Compound, Symmetry, System, Theory, Remark, Result
Y6ScInN8, "P2/m, No. 10", "C atom occupying a N lattice site (site 4 of 4), x_C = 6.25%", r2SCAN0, "doubtful: a hybrid seldom loses a moment, so this one has probably kept a false state from its start", calculated largest Eg near the Fermi energy 1.131 eV; calculated occupied-unoccupied gap 0.000 eV; total spin moment per cell 0.001 μB; largest single-site spin moment (m_max) 0.001 μB
Y4N2STe2, "C2/m, No. 12", -, DD-RSH-CAM, -, calculated largest Eg near the Fermi energy 1.755 eV; calculated occupied-unoccupied gap 1.755 eV
Cs2TlTiCl6, "Fm-3m, No. 225", -, HSE06, doubtful, calculated largest Eg near the Fermi energy 2.643 eV
Ca2SeTe, "P4/mmm, No. 123", "As atom occupying a Se lattice site, x_As = 25%", r2SCAN+D3(BJ)-ATM, -, calculated largest Eg near the Fermi energy 1.281 eV; calculated occupied-unoccupied gap 0.000 eV
Cu2ZnSiSe2Te2, "C2, No. 5", "As atom occupying a Te lattice site, site fraction 1/12", HSE06, -, calculated largest Eg near the Fermi energy 1.247 eV; calculated occupied-unoccupied gap 0.000 eV
Zn8S3Se4Te, "Pm, No. 6", "neutral vacancy on the Zn sublattice (site 8 of 8), supercell of 32 atoms", r2SCAN, -, calculated largest Eg near the Fermi energy 1.779 eV; calculated occupied-unoccupied gap 0.000 eV
Mg2Zn3S4Se, "Cm, No. 8", "neutral vacancy on the Zn sublattice (next to 4 S), supercell of 30 atoms", optB88-vdW, "doubtful: the moment doesn't fit the electron count, so bands are partly filled on this k-mesh", calculated largest Eg near the Fermi energy 2.237 eV; calculated occupied-unoccupied gap 0.000 eV
MgVO2, C2/m, "Sr substituting for Mg, 1 in 8", r2SCAN+rVV10, -, calculated largest Eg near the Fermi energy 1.318 eV; calculated occupied-unoccupied gap 1.318 eV
H-type La2Si2O7, "P-1, No. 2", "Y atom occupying a La lattice site (site 1 of 4), site fraction 1/8", HSE06, -, calculated largest Eg near the Fermi energy 6.694 eV; calculated occupied-unoccupied gap 6.694 eV
Y3TaO7, "Cmcm, No. 63", "Sr atom occupying an Y lattice site (8-fold site), site fraction 1/12", DD-RSH-CAM, doubtful: the cell's symmetry or starting geometry may have kept it from a lower structure, calculated largest Eg near the Fermi energy 5.037 eV; calculated occupied-unoccupied gap 0.000 eV; total spin moment per cell 1 μB; largest single-site spin moment (m_max) 0.380 μB
ZnSiPAs, "I212121, No. 24", "Bi atom occupying a P lattice site, site fraction 1/8", BEEF-vdW, -, calculated largest Eg near the Fermi energy 1.147 eV; calculated occupied-unoccupied gap 1.147 eV
In6TeS2Se3, -, sheet, BLYP+D3(BJ), -, calculated largest Eg near the Fermi energy 1.470 eV; calculated occupied-unoccupied gap 1.470 eV